{"formula": "SiGe₂", "sg": "C222₁, orthorhombic", "xc": "N12-SX", "remark": "doubtful: it includes the strain energy of another functional's geometry", "energy of mixing from Ge and Si in the P43212 structure [meV/atom]": 26.69}